PBEsol + a Boltzmann size-effect model gives TaB (Cmcm) (averaged over orientations, single crystal with fully diffuse surfaces) (remark: not checked against measurements; its bulk resistivity comes from a calculation that missed its lab check) a resistivity at 295 K for a film thickness of 5 nm of 22.0 μΩ-cm, a resistivity at 295 K for a film thickness of 10 nm of 15.7 μΩ-cm, a resistivity at 295 K for a film thickness of 20 nm of 12.2 μΩ-cm and a resistivity at 295 K for a film thickness of 50 nm of 9.93 μΩ-cm.
PBE0-D3(BJ)//ωB97X-D3(BJ) predicts that the gas-phase ion-pair formation e⁻ + AsH(OMe) → As(OMe)⁺ + H⁻ + e⁻ (remark: not checked against measurements) has a thermochemical threshold at 0 K of 10.26 eV.
r2SCAN meta-GGA predicts that Au impurity in TaSi₂ (P6₂22, no. 180) (rich conditions defined by equilibrium with the elemental solids or by vacancy formation energies falling to zero, other intermetallic or compound phases disregarded) (remark: this method missed its lab check) has an equilibrium activation energy for diffusion by the Si vacancy mechanism, relative to its most stable site (Ta-rich limit) of 2.15 eV and a Si-rich equilibrium activation enthalpy of diffusion via V_Si, with its most stable site as the zero of energy of 2.84 eV.
r2SCAN meta-GGA gives an O atom (bonded to 1 In, 1 Ga and 2 Zn; 2.61 Å from the defect) at interstitial H (charge -1; as H on metal; nearest metals Ga at 1.6 Å, Zn at 1.8 Å, Zn at 2.9 Å, Ga at 3.1 Å and Zn at 3.5 Å) in non-crystalline InGaZnO₄ (remark: not checked against measurements; a learned potential made the glass; usually not the lowest form at this charge; includes a lasting rearrangement of the glass; without the cell's charged background, about 0.2 eV higher per unit of positive charge; with the core hole its sign may differ) an initial-state contribution to the O 1s binding energy shift from the average over O atoms in the defect-free film of 0.14 eV and an O 1s binding energy shift in the initial-state approximation, relative to the same atom without the defect of 0.01 eV.
transition-state theory on optB88-vdW//r2SCAN+rVV10 gives tetrakis(dimethylamido)hafnium adsorbed on a full inhibitor layer of 1,2-ethanedithiol (bound by ethanedithiol → C2H4* + 2 S* + H2; 2.0 per nm²), less one molecule per cell, on bare W(110) (1.48 nm² cell, gas at 10 Pa) (remark: not checked against measurements; with estimated vibrations) a log10 θ_mol,eq (fractional, non-reactive) at 250 °C of -4.9.
B2GP-PLYP-D3(BJ)//ωB97X-D3(BJ) predicts that the splitting of a free AsI₂ molecule into neutral AsI and I fragments (remark: not checked against measurements) has a dissociation energy at 0 K of 1.98 eV.
r2SCAN meta-GGA gives Os₂LaB₂ (Fddd, no. 70) (r2SCAN-relaxed structure, a < b < c) a ρ₀λ product along a (constant mean free path approximation) of 45.0 ×10⁻¹⁶ Ω m², a ρ₀λ product along b (constant mean free path approximation) of 20.0 ×10⁻¹⁶ Ω m², a (ρ₀λ)_c, constant mean free path of 21.1 ×10⁻¹⁶ Ω m² and a resistivity-mean free path product ρλ in the constant-λ approximation (from the orientationally averaged conductivity) of 25.1 ×10⁻¹⁶ Ω m².
HSE06 on r2SCAN+rVV10 geometries predicts that a freestanding ZrO₂ membrane with (100) faces and 4 cation layers, derived from the polar oIII polymorph (Pca2_1) (polar c axis, bare surfaces) (remark: not checked against measurements; it may have no barrier to the lower form; only metastable; the k-mesh can miss a band edge) has an IE (higher-E_vac face) of 8.13 eV, an ionization energy of the surface with the lower vacuum level of 7.75 eV, a χ (face with higher E_vac) of 3.57 eV, an electron affinity χ at the face with the lower vacuum level of 3.18 eV and a computed bandgap energy (counting any surface states) of 4.57 eV.
r2SCAN+rVV10//rev-vdW-DF2 predicts that the reaction 4 AlH3(N(CH3)3)(g) + NiCp(NO)(g) → NiAl3(s) + AlCp(g) + 4 N(CH3)3(g) + 7/2 H2(g) + NH3(g) + H2O(g) (remark: this method missed its lab check, putting depositions too far uphill) has a reaction energy (electronic) of -4.14 eV, a thermodynamic driving force as ΔG of reaction at 200 °C, each gas at 1 bar of -7.22 eV, a thermodynamic driving force as ΔG of reaction at 300 °C, each gas at 1 bar of -7.90 eV and a thermodynamic driving force as ΔG of reaction at 400 °C, each gas at 1 bar of -8.58 eV.
B2GP-PLYP-D3(BJ)//ωB97X-D3(BJ) gives the gas-phase DEA reaction InCl₂(OH₂) + e⁻ → InCl(OH₂) + Cl⁻ (remark: not checked against measurements) a thermochemical threshold at 0 K of -1.53 eV.
rev-vdW-DF2//r2SCAN+rVV10 gives the removal of one surface atom as CuBr2(g) on Br adsorbed on clean Cu(111), coverage 4.6 nm⁻² (A = 0.66 nm² per surface cell) (remark: not checked against measurements; an upper bound) an E_removal (easiest site found, any ligands from the surface) of 4.53 eV.
ωB97M-V/SMD//B3LYP-D4 with no outer waters gives [Ru(NH₂OH)(H₂O)₅]²⁺ in aqueous solution (octahedral, singlet, ligand bound by 1 amine N, protonated at O on N; ligand, in any protonation state: hydroxylamine) a Ru–ligand Wiberg bond order (amine N donor) of 0.47, a lowest Ru–O(H2O) WBI of 0.24 and a largest Ru–O(water) Wiberg bond index of 0.30.